First-principles data

Crystal  Symmetry  Theory  Poisson's ratio (Hill average)
cubic SrGeF6  Fm-3m, no. 225  PBEsol  0.334